First-principles data

When Tl2MgMnBr6 (space group P21/c) is calculated with r²SCAN+U+rVV10, the Br 4p-band center vs. VBM (occupied states) is -1.86 eV. When KMg3Pd(AsO4)3 (space group C2/c) is calculated with r²SCAN, the splitting of the top two valence bands is 0.53 eV. We ran r²SCAN+rVV10 shifted to the HSE06 gap on C22H18 (space group P-1) and found that its direct absorption onset at α = 1 μm⁻¹ is 4.56 eV, its calculated absorption threshold measured from the band-gap energy is 0.05 eV, its direct absorption onset at α = 10 μm⁻¹ is 4.59 eV, its direct absorption coefficient at 589 nm is 0.00 per μm and its ideal solar cell efficiency for a 0.5 μm thick absorber with direct absorption only is 0.0 %. When Bi2ILuO4 (space group P4/mmm) is calculated with r²SCAN, the effective hole mass parallel to the ab plane is 0.49 m_0. We ran r²SCAN+U on CrF6GaIn (space group C2) and found that its elastic stiffness constant C11 is 63.7 GPa, its elastic stiffness constant C12 is 38.3 GPa, its elastic stiffness constant C13 is 21.3 GPa, its elastic stiffness constant C22 is 68.4 GPa, its elastic stiffness constant C23 is 21.2 GPa and its elastic stiffness constant C33 is 32.8 GPa. We ran r²SCAN on CaC2-type lutetium dicarbide and found that its 5d-projected electron count per Lu site in the occupied bands is 1.9, its occupied Lu 5d band center relative to the Fermi level is -4.98 eV, its 4f-projected electron count per Lu site in the occupied bands is 14, its occupied Lu 4f band center relative to the Fermi level is -5.22 eV, its 2p-projected electron count per C site in the occupied bands is 3.1 and its occupied C 2p band center relative to the Fermi level is -5.46 eV. We ran r²SCAN on Mg2SnSrZn (space group I4mm) and found that its Sn-site V_zz is 4.95 ×10²¹ V/m² and its Sn-site field-gradient asymmetry parameter is 0.00. We ran r²SCAN on Y3SeO7 (space group C2221) and found that its cell volume per atom is 13.0 Å³/atom. We ran r²SCAN on trinickel boride (space group Cmcm) and found that its elastic stiffness constant C11 is 266 GPa, its elastic stiffness constant C12 is 241 GPa, its elastic stiffness constant C13 is 210 GPa, its elastic stiffness constant C22 is 336 GPa, its elastic stiffness constant C23 is 181 GPa and its elastic stiffness constant C33 is 318 GPa. We ran r²SCAN on Ir2Sn3Y3 (space group Cmcm) and found that its wavelength of the dip in reflectivity is 580 nm and its reflectance R(λ_dip) is 40 %. When AuBaSn3 (space group I4mm) is calculated with r²SCAN, the unscreened intraband plasma energy is 4.50 eV, the minimum Drude plasma frequency over polarization directions is 2.16 eV, the first (lowest) plasmon energy is 11.06 eV, the total solar absorptance of an opaque surface is 39 %, the luminous transmittance of a 10 nm thick film is 21 % and the hyperbolic spectral bandwidth Δ(ħω) is 0.00 eV. When Ir3MgSb4Sr2 (space group P-4m2) is calculated with r²SCAN, the Sr-site V_zz is -1.56 ×10²¹ V/m², the Sr-site field-gradient asymmetry parameter is 0.97, the magnitude of the Sr quadrupole coupling constant is 11.5 MHz, the highest nuclear quadrupole resonance frequency of strontium is 1.77 MHz, the Mg-site V_zz is -0.20 ×10²¹ V/m² and the Mg-site field-gradient asymmetry parameter is 0.00. We ran r²SCAN+rVV10 on C2H5Cu2N5O5S (space group P21/c) and found that its net spin moment is 0.00 Bohr magnetons per atom. We ran r²SCAN+rVV10 on Bi2F7 (space group P2_1/m) and found that its effective mass of electrons is 5.30 m_0. We ran r²SCAN+U on CrO6SeY (space group P-31c) and found that its ratio of bulk to shear moduli (K/G) is 2.03, its longitudinal speed of sound is 7.46 km/s, its shear-wave speed c_s is 4.07 km/s, its average sound velocity is 4.54 km/s, its Debye characteristic temperature is 599 K and its amorphous limit of the lattice thermal conductivity is 1.7 W/(m·K). When CInNbTa (space group P-3m1) is calculated with r²SCAN, the calculated E_gap is 0.00 eV.